Computed values

With harmonic transition-state theory on RPBE//rev-vdW-DF2, we obtain for the reaction AlH3(N(CH3)3)* → AlH2(N(CH3)3)* + H* on Al/Sc-terminated Al3Sc(111) precovered with 3.4 N(CH3)2 per nm² (1.16 nm² cell) (remark: the layer rearranges into a higher form than its reference, and a lower one may exist; an adsorbed state may be short-lived; may be too fast, as any rise to the separated fragments isn't counted; the reactant is unbound in this method, so this means little) a log10 of the forward rate constant in s⁻¹ at 200 °C of 11.9, a log10 of the forward rate constant in s⁻¹ at 300 °C of 12.1 and a log10 of the forward rate constant in s⁻¹ at 400 °C of 12.3.
With rev-vdW-DF2//r2SCAN+rVV10, we obtain for the reaction O-InMe2* + H2O2 → O-InMe(OMe)* + H2O (oxidant's insertion; following O-H* + InMe3 → O-InMe2* + CH4; the grafted In is bonded to one O and one OH of the surface) on hydroxylated cubic bixbyite In2O3(111) with 3.4 bridging OH groups per nm² (1.78 nm² surface cell) (remark: not checked against measurements) an energy of adsorption before reaction, with negative values for bound states of -1.30 eV and a reaction energy ΔE, separated reactants → separated products, at the most favorable site found of -3.19 eV.
With rev-vdW-DF2, we obtain for SiH2I2 adsorbed on Co/Si-terminated CoSi(100) precovered with 4.3 PF3 per nm² (1.17 nm² cell) a shortest I–Co bond length between adsorbate and surface of 2.62 Å, a r_max(I–Si), adsorbate-internal bonds of 2.52 Å and an intra-adsorbate Si–H bond length of 1.48 Å.
With HSE06-D3(BJ)//r2SCAN+rVV10, we obtain for the reaction SiCl3CH3(g) → SiCl2CH3* + Cl* (dissociative adsorption; SiCl2CH3 goes to the C atom and Cl to the Si atom) at two bonded surface atoms (bare Si and bare C) on otherwise H-covered 4H-SiC(11-20) (1.07 nm² cell) (remark: r2SCAN+rVV10 missed its lab check on barriers) an intrinsic activation energy (adsorbed state to transition state) of 0.44 eV, a barrier height measured from the separated reactants of -0.39 eV, a reverse barrier of 1.42 eV and an overall ΔE‡ (greatest rise from any state to any that follows it) of 0.44 eV.
With r2SCAN with a full core hole, we obtain for an O atom (neighbours Ga at 1.87 Å (which has 5 O), Ga at 1.92 Å (5 O), In at 2.10 Å (5 O)) in amorphous phase of In-Ga-Zn-O with 1:4:1 cation stoichiometry (quenched, defect-free, sample ID 8, 1 eV broadening applied, energy calibrant: measured ZnO peak) (remark: such values missed their lab check; a learned potential made the glass) an oxygen K-edge XAS onset (0.25 Mb cross-section threshold) of 532.60 eV, an O K-edge XAS intensity-weighted average energy (IWAE, 528–548 eV) of 538.72 eV, an O K-edge XANES peak energy (peak 1 of 2) of 535.4 eV and a hν at the 2nd of 2 O K-edge absorption maxima of 538.5 eV.
With r2SCAN molecular dynamics, we obtain for the Mg primary knock-on atom (PKA) in MgO (magnesium oxide) (space group Fm-3m) (one 74 eV recoil event along [-1 0.09 0.76] in a 184-atom cell at 0 K, 6-fold coordinated by O, launched 37° from the vector to a bonded neighbour, initial line of flight passing 0.5 Å from the Mg atom 2.9 Å ahead) an E_kin of the PKA at 33.83 fs of 0.87 eV.
With DFT (r2SCAN), we obtain for interstitial H next to interstitial H in beta-Si3N4 (space group P63/m) (net spin 1 μB at charge -1 and 0 μB at charge -2, in a metastable form at charge -1) (remark: one charge is never the lowest (negative U); the pair isn't bound at some charges; such values missed their lab check) an emission linewidth at 0 K for electron capture by the -1 charge state of 0.89 eV and a 0 K emission peak width (FWHM) for capture of a VBM hole by the -2 charge state of 0.53 eV.
Calculations on nitrogen in an interstitial position complexed with a vacant scandium site (N_{i}–Va_{Sc}) in ScSi (scandium silicide) (space group Cmcm) with PBEsol + defect scattering theory (remark: not checked against measurements; probably only metastable against splitting into two defects; another form has nearly the same energy) yield an isotropic average of the dilute-limit defect resistivity per at.% of 59.7 μΩ cm per at.%.